Calculated properties

compound	space group	system	method	remark	result	measured
RbNbF3	No. 221	at a pressure of 12 GPa	vdW-DF-cx	-	average volume per atom 14.3 Å^3/atom	-
ordered Si0.5Sn0.5O2	No. 65	-	RPBE	-	formation energy -1.76 eV/atom	-
Ge2V2Te5	No. 164	P-3m1 ordered phase, 43% dissimilar pairs	DFT (PBEsol)	doubtful	mean density of states in a window of roughly ±0.4 eV centred on EF 0.672 states/eV per atom; spin polarization near the Fermi level 85.68 %	-
WHfO4	No. 65	at a pressure of 8 GPa	WC	-	mean density of states in a window of roughly ±0.2 eV centred on EF 0.671 states/eV per atom	-
ordered Si0.5Ge0.5	No. 164	-	GW (G₀W₀@PBE)	doubtful: the step to a band edge, which was taken from another method's bands, may not hold here	theoretical band gap Eg 0.65 eV	Si0.5Ge0.5 (alloy, amorphous): optical gap 1.45 eV (film, hydrogenated a-Si,Ge:H, about 50 at.% Ge, glow discharge, Tauc plot)
GeSi6C7	No. 160	uniaxial strain ε = +0.5% along [11-20]	DFT (PBE)	-	average volume per atom 10.8 Å^3/atom	-
Ag2CO3	No. 12	fixed Na2CO3 cell	DFT (PBE)	-	theoretical minimum direct energy gap 0.723 eV	-
CoNiSi4	No. 166	+1% equibiaxial strain in (0001)	DFT (PBEsol)	-	average volume per atom 12.8 Å^3/atom	-
Nb3CrC2N2	No. 8	-	PET-OMat-S (machine-learned potential)	-	average volume per atom 10.7 Å^3/atom	-
Ga-II	No. 220	uniaxial strain ε = -1.6% along [111]	PET-OMat-S (machine-learned potential)	-	total energy per atom referenced to zero strain -4.722 meV atom⁻¹; axial stress under uniaxial loading (tensile positive) 0.726 GPa	-
cubic HfO2	No. 225	-	HSE06@PBE	-	theoretical band gap Eg 5.63 eV	HfO2 (amorphous): band gap 5.7 eV (electron energy loss spectroscopy)
Ba2HfTe4	No. 139	+0.8% equibiaxial strain in (001)	PET-OMat-S (machine-learned potential)	-	average volume per atom 39.4 Å^3/atom	-
Pb4SSeTe2	Pm	-	PET-OMat-S (machine-learned potential)	doubtful: it includes the strain energy of another functional's geometry	formation energy -0.46 eV/atom	-
ordered GaP0.4As0.2Sb0.4	No. 8	uniaxial strain ε = -3% along [001]	DFT (PBEsol)	-	average volume per atom 23.3 Å^3/atom	-
ordered Cd0.5Zn0.5S	No. 6	+1.5% equibiaxial strain in (001)	PET-OMat-S (machine-learned potential)	-	total energy per atom referenced to zero strain 3.505 meV atom⁻¹; average in-plane normal stress (+ tensile, − compressive) 1.596 GPa	-
Ga2Al2SiO8	No. 12	+1.6% equibiaxial strain in (001)	DFT (PBE)	-	electron band mass 0.36 m_e	-
CoBiSbTe4	-	sheet	HSEsol	-	theoretical band gap Eg 0.00 eV	-
MgSi2	No. 166	uniaxial strain ε = +0.8% along [0001]	CHGNet 0.3.0 (machine-learned potential)	-	average volume per atom 19.6 Å^3/atom	-
AgNaO	P4/mmm	at 2.5 GPa	PET-OMAD-S (machine-learned potential)	-	lowest ω_opt(Γ) (< 0 if imaginary) 50.53 cm-1	-
ordered In0.5Ga0.5P0.5As0.5	No. 115	-	DFT (PBEsol)	-	directional harmonic mean hole mass ⟨1/mh*⟩⁻¹ 0.075 m_e	-
AlPb2NbO6	No. 107	Amm2 ordered phase, 100% dissimilar pairs	HSE06 hybrid DFT	doubtful: it includes the strain energy of another functional's geometry	E − E(Pmm2 ordering) -1.903 meV atom⁻¹	-
cubic SrZrO3	-	-	DFT (PBEsol)	-	lowest ω_opt(Γ) (< 0 if imaginary) -79.62 cm-1; mean high-frequency relative permittivity 4.640; direction-averaged n(0) 2.154; birefringence Δn (ne − no) 0.000	-
BeBrCl	No. 55	uniaxial strain ε = -2% along [001]	PBE+D3(BJ)	-	average volume per atom 24.3 Å^3/atom	-
NbWSi4	No. 12	-3% equibiaxial strain in (001)	r2SCAN meta-GGA	-	mean density of states in a window of roughly ±0.2 eV centred on EF 0.254 states/eV per atom; total energy per atom referenced to zero strain 37.21 meV atom⁻¹; average in-plane normal stress (+ tensile, − compressive) -14.54 GPa	-